Calculated properties

r2SCAN run on HfNi2Si3 in I4/mmm finished: ε″ (interband, 0.5 eV) = 45, ε″ (interband, 0.75 eV) = 24, ε″ (interband, 1 eV) = 20, ε″ (interband, 1.25 eV) = 18, ε″ (interband, 1.5 eV) = 18, ε″ (interband, 2 eV) = 24
r2SCAN run on Ga1 Hf1 Mn1 in No. 194 finished: ε″ (interband, 3 eV) = 14, ε″ (interband, 5 eV) = 8.9
r2SCAN run on Ir2 Mg1 Ti2 in No. 127 finished: ε″ (interband, 0.5 eV) = 41, ε″ (interband, 0.75 eV) = 22, ε″ (interband, 1 eV) = 19, ε″ (interband, 1.25 eV) = 17, ε″ (interband, 1.5 eV) = 18, ε″ (interband, 2 eV) = 23
r2SCAN run on Mg1 Zr1 in No. 129 finished: ε″ (interband, 3 eV) = 16, ε″ (interband, 5 eV) = 4.8